Calculated properties

1. La2Ni4GaAs3 [P-4m2]: r2SCAN ε″ (interband, 3 eV) 10, ε″ (interband, 5 eV) 8.6
2. HfTiCSb [P6̄m2, hexagonal]: r2SCAN ε″ (interband, 3 eV) 10, ε″ (interband, 5 eV) 12
3. Sc₅Pd₆Ag [Immm, orthorhombic]: r2SCAN ε″ (interband, 0.5 eV) 98, ε″ (interband, 0.75 eV) 49, ε″ (interband, 1 eV) 25, ε″ (interband, 1.25 eV) 13, ε″ (interband, 1.5 eV) 8.7, ε″ (interband, 2 eV) 5.7
4. SrRhGe [P2₁3, cubic]: r2SCAN ε″ (interband, 0.5 eV) 25, ε″ (interband, 0.75 eV) 18, ε″ (interband, 1 eV) 14, ε″ (interband, 1.25 eV) 17, ε″ (interband, 1.5 eV) 19, ε″ (interband, 2 eV) 17
5. La₄ZrN₅ [I4, tetragonal]: r2SCAN ε″ (interband, 3 eV) 4.2, ε″ (interband, 5 eV) 7.5
6. Mg6Rh2Cu [P-3m1]: r2SCAN ε″ (interband, 3 eV) 11, ε″ (interband, 5 eV) 4.6
7. La2Pt4Ga5 [Fmmm]: r2SCAN ε″ (interband, 0.5 eV) 72, ε″ (interband, 0.75 eV) 46, ε″ (interband, 1 eV) 34, ε″ (interband, 1.25 eV) 20, ε″ (interband, 1.5 eV) 19, ε″ (interband, 2 eV) 17
8. MgPd8Cu2 [C2/m]: r2SCAN ε″ (interband, 3 eV) 11, ε″ (interband, 5 eV) 5.5
9. YIrCuGe₂ [I4̄m2, tetragonal]: r2SCAN ε″ (interband, 0.5 eV) 56, ε″ (interband, 0.75 eV) 46, ε″ (interband, 1 eV) 39, ε″ (interband, 1.25 eV) 20, ε″ (interband, 1.5 eV) 15, ε″ (interband, 2 eV) 10
10. YbHgSn [P6₃mc, hexagonal]: r2SCAN ε″ (interband, 0.5 eV) 29, ε″ (interband, 0.75 eV) 31, ε″ (interband, 1 eV) 19, ε″ (interband, 1.25 eV) 25, ε″ (interband, 1.5 eV) 21, ε″ (interband, 2 eV) 27
11. Sr₂Pt₅Ag₅ [Pmmm, orthorhombic]: r2SCAN ε″ (interband, 0.5 eV) 20, ε″ (interband, 0.75 eV) 15, ε″ (interband, 1 eV) 19, ε″ (interband, 1.25 eV) 24, ε″ (interband, 1.5 eV) 26, ε″ (interband, 2 eV) 22
12. Y₄Te₇ [P4̄2m, tetragonal]: r²SCAN+rVV10 ε″ (interband, 0.5 eV) 7.7, ε″ (interband, 0.75 eV) 2.0, ε″ (interband, 1 eV) 1.1, ε″ (interband, 1.25 eV) 1.2, ε″ (interband, 1.5 eV) 1.5, ε″ (interband, 2 eV) 2.8
13. CaCu₄As₃ [P4/mmm, tetragonal]: r2SCAN ε″ (interband, 0.5 eV) 44, ε″ (interband, 0.75 eV) 14, ε″ (interband, 1 eV) 16, ε″ (interband, 1.25 eV) 17, ε″ (interband, 1.5 eV) 13, ε″ (interband, 2 eV) 11
14. AgZnIn₃ [P2₁/m, monoclinic]: r2SCAN ε″ (interband, 0.5 eV) 171, ε″ (interband, 0.75 eV) 95, ε″ (interband, 1 eV) 63, ε″ (interband, 1.25 eV) 47, ε″ (interband, 1.5 eV) 34, ε″ (interband, 2 eV) 18
15. CuZnSeS [R3m, rhombohedral]: r2SCAN ε″ (interband, 3 eV) 1.0, ε″ (interband, 5 eV) 3.5
16. Nb₅W₄Al [P4/mmm, tetragonal]: r2SCAN ε″ (interband, 0.5 eV) 103, ε″ (interband, 0.75 eV) 78, ε″ (interband, 1 eV) 62, ε″ (interband, 1.25 eV) 41, ε″ (interband, 1.5 eV) 36, ε″ (interband, 2 eV) 28
17. Sc₄AuGaC₂ [P6̄m2, hexagonal]: r2SCAN ε″ (interband, 3 eV) 7.7, ε″ (interband, 5 eV) 6.2
18. Mg6Rh5Ag [Cmmm]: r2SCAN ε″ (interband, 3 eV) 8.5, ε″ (interband, 5 eV) 5.2
19. BaAgGa₁₁ [C2/m, monoclinic]: r2SCAN ε″ (interband, 0.5 eV) 152, ε″ (interband, 0.75 eV) 111, ε″ (interband, 1 eV) 85, ε″ (interband, 1.25 eV) 70, ε″ (interband, 1.5 eV) 56, ε″ (interband, 2 eV) 32
20. YPt₃Ga₃ [R3̄, rhombohedral]: r2SCAN ε″ (interband, 0.5 eV) 19, ε″ (interband, 0.75 eV) 32, ε″ (interband, 1 eV) 23, ε″ (interband, 1.25 eV) 25, ε″ (interband, 1.5 eV) 28, ε″ (interband, 2 eV) 24
21. Ca₂Ni₃Ge₅ [Ibam, orthorhombic]: r2SCAN ε″ (interband, 0.5 eV) 76, ε″ (interband, 0.75 eV) 49, ε″ (interband, 1 eV) 38, ε″ (interband, 1.25 eV) 25, ε″ (interband, 1.5 eV) 20, ε″ (interband, 2 eV) 14
22. Sr₅Cu₄ [P6₃/mcm, hexagonal]: r2SCAN ε″ (interband, 0.5 eV) 67, ε″ (interband, 0.75 eV) 49, ε″ (interband, 1 eV) 35, ε″ (interband, 1.25 eV) 24, ε″ (interband, 1.5 eV) 13, ε″ (interband, 2 eV) 5.5
23. ScRhZn₁₁ [C2/m, monoclinic]: r2SCAN ε″ (interband, 0.5 eV) 121, ε″ (interband, 0.75 eV) 66, ε″ (interband, 1 eV) 45, ε″ (interband, 1.25 eV) 35, ε″ (interband, 1.5 eV) 27, ε″ (interband, 2 eV) 17
24. Zr₃AlO [Cmcm, orthorhombic]: r2SCAN ε″ (interband, 0.5 eV) 44, ε″ (interband, 0.75 eV) 38, ε″ (interband, 1 eV) 26, ε″ (interband, 1.25 eV) 21, ε″ (interband, 1.5 eV) 18, ε″ (interband, 2 eV) 19